Simulation summary

According to GGA-PBEsol, a substitutional Pt impurity at the Ru site in intermetallic TaRuRhNi (Pmmm) (1/8 substitution) has a substitution energy of -0.95 eV.
At the HSE06 hybrid DFT level, Al3GaP3Sb (Amm2) shows a calculated band gap of 1.01 eV.
At the r2SCAN meta-GGA level, cubic perovskite RbUO3 shows a net magnetic moment of 0.20 μB/atom.
According to MACE-MPA-0 (machine-learned potential), the hafnium zirconium carbide Hf2ZrC3 (I4/mmm) has a volume of 12.8 Å³/atom.
According to r2SCAN meta-GGA, a neutral vanadium-on-W antisite in intermetallic V3W (P4/mmm) (32 atoms/cell) has a mean outward shift of the defect site's first shell of neighbours of -0.016 Å and a largest shift of a host atom of 0.038 Å.
At the HSE06 hybrid DFT level, Cs2Fe2IBr5 (Cm) shows a calculated band gap of 2.59 eV.
At the GGA-PBEsol level, Zr4SnC2As (Amm2) shows a density of states within about 0.4 eV of the Fermi level of 0.363 states/eV per atom.
According to GGA-PBEsol, fcc Ni(111) surface (film thickness 10.0 Å) has a work function of 5.21 eV. Experiment gives the (111) surface of Ni (Fm-3m) a work function of 5.2 eV ((111) face).
At the r2SCAN meta-GGA level, the (001) surface of ScGe (Pnma) (8.1 Å film) shows a work function of 3.84 eV.
At the r2SCAN meta-GGA level, the (010) surface of Ba2CaUO6 (P21/c) (12.2 Å film) shows an electron affinity of 3.27 eV.
According to PET-MAD-S 1.6 (machine-learned potential), intermetallic PtPdZn4 (C2/m) has a shear modulus (Hill average) of 31.06 GPa, a Young's modulus (Hill average) of 85.94 GPa, a Poisson's ratio (Hill average) of 0.383, a longitudinal speed of sound in a polycrystal of 3.855 km/s, a transverse speed of sound in a polycrystal of 1.676 km/s and an elastic Debye temperature of 233.3 K.
According to BEEF-vdW, In substituting for Hg in HgZnO2 (I-42d) (1 in 8) has a substitution energy of -2.94 eV.
At the OFR2 level, intermetallic Ti2Rh(110) surface (I4/mmm) (film thickness 4.3 Å) shows a work function of 4.12 eV.
According to DFT-LDA, a substitutional Pb impurity at the Ga site (site 2 of 2) in scandium gallium oxide Sc9Ga3O2 (P-3m1) (1/6 substitution) (remark: doubtful: it includes the strain energy of another functional's geometry) has a substitution energy of 0.44 eV.
At the GGA-PBEsol level, intermetallic SrCa2Ir(001) surface (Cmcm) (film thickness 18.4 Å) shows a work function of 2.78 eV.
According to r2SCAN+SOC, intermetallic CaPtGa (P-6m2) has a density of states within about 0.4 eV of the Fermi level of 0.525 states/eV per atom.
According to r2SCAN+rVV10, a substitutional Co impurity at the Cu site (site 4 of 5) in intermetallic Pt6Cu5 (P1) (1/15 substitution) has a density of states within about 0.4 eV of the Fermi level of 0.690 states/eV per atom, a spin polarisation near the Fermi level of -5.68 %, a net spin moment of the cell of 3.09 μB and a largest spin moment on one atom of 2.267 μB.
At the HSE06 hybrid DFT level, the (10-10) surface of CoIn6Bi2 (P-62m) (13.8 Å film) shows a work function of 4.25 eV.
According to DFT-LDA, Cu2SiO3 (Cmc21) has a calculated widest gap near the Fermi level of 1.458 eV and a calculated gap between filled and empty levels of 1.458 eV.
At the r2SCAN meta-GGA level, a neutral Ga-on-Au antisite (5-fold site) in intermetallic Ba2Au3InGa4 (P-4m2) (30 atoms/cell) shows a mean outward shift of the defect site's first shell of neighbours of -0.053 Å and a largest shift of a host atom of 0.152 Å.
According to HSE06 hybrid DFT, a substitutional Fe impurity at the Co site in intermetallic U2Co2Al (P4/mbm) (1/12 substitution) (remark: doubtful: it includes the strain energy of another functional's geometry) has a substitution energy of 0.63 eV.
According to GGA-PBEsol, intermetallic ZrSc7Pt4Zn2 (C2/m) (two solute atoms near each other) has a density of states within about 0.4 eV of the Fermi level of 0.785 states/eV per atom and an interaction energy of the pair (negative for attraction) of 0.007 eV.
At the r2SCAN meta-GGA level, a (10-10)-oriented surface of scandium palladium aluminum silicide Sc3Pd2Al3Si (P-62m) (film thickness 18.4 Å) shows a density of states within about 0.2 eV of the Fermi level of 0.441 states/eV per atom.
At the HSE06 hybrid DFT level, a substitutional In impurity at the Al site in intermetallic LaGaAl (P63/mmc) (1/8 substitution) shows a density of states within about 0.4 eV of the Fermi level of 0.447 states/eV per atom.
According to GGA-PBEsol, a substitutional Sb impurity at the Sn site (site 4 of 6) in Sn6Ge5Si (P3m1) (1/24 substitution) has a density of states within about 0.4 eV of the Fermi level of 0.219 states/eV per atom.
According to PET-OMat-S (machine-learned potential), the (0001) surface of VSn2 (P6422) (4.9 Å film) has a surface energy of 0.72 J/m2.
At the HSE06 hybrid DFT level, Cd substituting for Pd in Pt5Pd (P4/mmm) (1 in 4) shows a substitution energy of -1.20 eV.
At the r2SCAN meta-GGA level, the copper nickel vanadium oxide CuNiV2O7 (Cc) shows a volume of 13.1 Å³/atom.
At the PBEsol+DMFT level, intermetallic Sc3Ir2CoSn3 (P-62m) shows a largest lasting moment of a d shell in the paramagnet of 0.332 μB and a largest instantaneous moment of a d shell of 1.375 μB.
At the GGA-PBEsol level, intermetallic VPd2Zn(110) surface (P4/mmm) (film thickness 7.7 Å) shows a work function of 4.63 eV.
According to r2SCAN+rVV10, Cd substituting for Hf (10-fold site) in Hf3Te2 (I4/mmm) (1 in 15) has a substitution energy of 1.26 eV.
According to OFR2, Ti3NbAl12 (Im-3m) has a formation energy of -0.37 eV/atom.